Crystal, System, Theory, Remark, Result
Y-doped wurtzite Al0.75Sc0.25N with Y on 16.7% of cation sites, "(0001) growth plane, +2% biaxial strain, disorder represented by a single quasi-random Al28Sc12Y8N48 supercell", r2SCAN+rVV10, this method missed its lab check, "basal-plane high-frequency permittivity ε∞,11, 3 ∥ c 5.28; electronic dielectric constant along [0001] 5.50"
amorphous SiO2 with 4.1 OH/nm², "reaction O-H* + AlCl3 → O-AlCl2* + HCl at a full inhibitor layer of (dimethylamino)trimethylsilane (bound by SiMe3(NMe2) + H* → SiC3H9* + C2H7N; 2.8 per nm²), A = 1.45 nm² per cell", r2SCAN+rVV10, not checked against measurements; one patch of a glass that a learned potential made; the slab has a lower form, "transition-state energy relative to the separated reactants 0.43 eV; reaction barrier from the adsorbed state 1.28 eV; inhibitor-induced shift in transition-state energy (inhibited minus uninhibited surface, each at its best site) 1.63 eV; overall energy change of reaction from isolated reactants to isolated products -0.47 eV"
gas-phase dissociation AlH2Me → AlH2 + CH3, -, CCSD(T)//ωB97X-D3(BJ), not checked against measurements, bond dissociation energy at 0 K 3.50 eV
CH3CH2CH2CH3 adsorbed on Si-terminated C49-TiSi2(021) (axes a < c < b), -, rev-vdW-DF2, this method missed its lab check on binding energies, free energy of adsorption with harmonic vibrational contributions at 200 °C and 10 Pa 0.76 eV; free energy of adsorption with harmonic vibrational contributions at 300 °C and 10 Pa 0.98 eV; free energy of adsorption with harmonic vibrational contributions at 400 °C and 10 Pa 1.20 eV
H out-diffusion at the Co/Si-terminated CoSi2(110) surface, "H coverage 1.2 nm⁻², lowest-energy subsurface site (depth ≤ 2.15 Å) → lowest-energy adsorption site", BEEF-vdW on rescaled rev-vdW-DF2 geometries, not checked against measurements, overall classical barrier height (ZPE excluded) 0.05 eV
amorphous In-Ga-Zn oxide (In:Ga:Zn = 1:4:1), "O atom (neighbours Ga at 1.84 Å (which has 4 O), Ga at 1.89 Å (3 O), In at 2.13 Å (6 O); 3.03 Å from the defect) at an O vacancy (charge +1; the missing O was bonded to 1 In and 2 Ga; nearest metals Ga at 1.8 Å, Ga at 2.0 Å, In at 3.1 Å, Ga at 3.2 Å and Zn at 3.3 Å)", HSE06 on r2SCAN geometries, not checked against measurements; a learned potential made the glass; this form is never the stable one in HSE06, ¹⁷O Fermi contact term -66.6 MHz; principal ¹⁷O HFCC (smallest in magnitude) -53.9 MHz; intermediate-magnitude ¹⁷O A-tensor principal component -54.4 MHz; largest-magnitude principal value of the ¹⁷O hyperfine tensor -91.6 MHz
gaseous Nb(SH)2, name: bis(sulfanyl)niobium, PBE0-D3(BJ)//ωB97X-D3(BJ), not checked against measurements, vertical IP 7.71 eV; IE_ad 7.29 eV; EA (vertical) 0.99 eV
4H-SiC (P63mc) at a substitutional Sb doping level of 3.8×10²⁰/cm³ (0.781% of Si lattice sites), "ordered neutral h-site dopants, 4 C neighbors, undoped-host lattice (r2SCAN), site sym. 3m, w/o SOC", TASK on r2SCAN geometries, "the same calculation in HSE06 missed its lab check; another form is close in energy, and other methods may prefer it", Fermi energy referenced to the VBM 3.165 eV; electron Drude effective mass 0.389 m₀; unscreened Drude plasma energy 1.16 eV